compound	symmetry	functional	speed of sound (shear waves, polycrystal) [km/s]	Debye characteristic temperature from elastic data [K]
Cu$_7$Au	P$\bar{6}$m2	PET-MAD-S 1.6 (machine-learned potential)	2.084	301.7